- FeSi (Pm-3m), (110) plane strained biaxially by -1%: CHGNet 0.3.0 (machine-learned potential) lowest optical phonon at the zone centre (negative if imaginary) 68.28 cm⁻¹
- Ba2HfS2Se2 (I4/mmm), (001) plane strained biaxially by +1.2%: SG4 lowest optical phonon at the zone centre (negative if imaginary) 52.83 cm⁻¹
- HgBe3S3Se (R3m): DFT (r2SCAN) lowest optical phonon at the zone centre (negative if imaginary) 35.77 cm⁻¹, mean electronic relative permittivity 5.934, long-wavelength refractive index (mean over directions) 2.436
- ordered Rb0.5K0.5F (Fm-3m): revPBE0 lowest optical phonon at the zone centre (negative if imaginary) 99.32 cm⁻¹
- CsHSe (Pm): rev-vdW-DF2 lowest optical phonon at the zone centre (negative if imaginary) 47.97 cm⁻¹
- Zr4GeSi (I422), -4.5% biaxial strain in the (100) plane, other dimensions held: hybrid DFT (HSE06) lowest optical phonon at the zone centre (negative if imaginary) 150.2 cm⁻¹
- W (Pm-3n), +1% uniaxial strain along [110]: hybrid DFT (HSE06) lowest optical phonon at the zone centre (negative if imaginary) 98.19 cm⁻¹
- Y6WO12 (R-3), +2.4% [0001] uniaxial strain, lateral dimensions fixed: hybrid DFT (HSE06) lowest optical phonon at the zone centre (negative if imaginary) 108.6 cm⁻¹